Calculated properties

[PET-MAD-S 1.6+D3(BJ) (machine-learned potential)] 1T-tin disulfide, -4.5% biaxial strain in the (0001) plane: energy relative to the unstrained structure = 52.63 meV per atom, average in-plane normal stress (+ tensile, − compressive) = -8.747 GPa